With r2SCAN, we obtain for trigonal ordered Ga$_{0.5}$Al$_{1.5}$NAs [P3m1] a volume of 16 Å³/atom.